{"formula": "a bilayer of PtSSe (S-Pt-Se from the bottom) on HfS2 in AbC CaB stacking", "case": "sites lettered from the bottom, anions in capitals, strained to a common lattice", "xc": "HSE06-D3(BJ) on r²SCAN+rVV10 geometries", "remark": "not checked against measurements", "potential step (top vacuum minus bottom vacuum) [mV]": 812.5}
{"formula": "bilayer of GaSe-type Ga2SSe (S-Ga-Ga-Se from the bottom) on GaSe in AbbA CaaC stacking", "case": "sites labeled bottom to top, uppercase for anions and lowercase for cations, strained to the same lattice parameter", "xc": "optB86b-vdW", "remark": "not checked against measurements", "potential step (top vacuum minus bottom vacuum) [mV]": 252.3, "wavenumber of the rigid-layer shear mode [1/cm]": 13.7, "interlayer breathing mode of rigid layers [1/cm]": 26.0}
{"formula": "bilayer of ZrSSe (S-Zr-Se from the bottom) in AbC AcB stacking", "case": "atomic planes listed from the bottom, A/B/C for anions and a/b/c for cations", "xc": "HSE06-D3(BJ) on r²SCAN+rVV10 geometries", "remark": "not checked against measurements", "potential step (top vacuum minus bottom vacuum) [mV]": -81.6}
{"formula": "pair of In2S3 monolayers isostructural with α-In2Se3 and stacked as AbBcA (lower, fourfold side down) and BaCcB (upper, fourfold side up)", "case": "layers pressed together at 4 GPa, registry given from bottom to top, anions as capital letters", "xc": "HSE06-D3(BJ) on r²SCAN+rVV10 geometries", "remark": "not checked against measurements; a layer's own planes slip at some shifts, so it may keep its form only by symmetry", "potential step (top vacuum minus bottom vacuum) [mV]": -7.1}
{"formula": "bilayer of GaSe-type GaInS2 (S-In-Ga-S from the bottom) on GaSe in AbbA CaaC stacking", "case": "sites labeled bottom to top, uppercase for anions and lowercase for cations, strained to the same lattice parameter", "xc": "optB86b-vdW", "remark": "not checked against measurements", "potential step (top vacuum minus bottom vacuum) [mV]": 257.3, "wavenumber of the rigid-layer shear mode [1/cm]": 14.4, "interlayer breathing mode of rigid layers [1/cm]": 26.9}
{"formula": "PtSSe (S-Pt-Se upward) stacked on GaS in the AbbA BcA configuration", "case": "sites labeled bottom to top, uppercase for anions and lowercase for cations, strained to the same lattice parameter", "xc": "HSE06-D3(BJ) on r²SCAN+rVV10 geometries", "remark": "not checked against measurements", "potential step (top vacuum minus bottom vacuum) [mV]": 607.6}
{"formula": "ZrSSe/SnSe2 heterobilayer (top/bottom) in AbC/CaB stacking, upper layer S-Zr-Se bottom to top", "case": "sites labeled bottom to top, uppercase for anions and lowercase for cations, strained to the same lattice parameter", "xc": "rev-vdW-DF2", "remark": "not checked against measurements", "potential step (top vacuum minus bottom vacuum) [mV]": -191.2}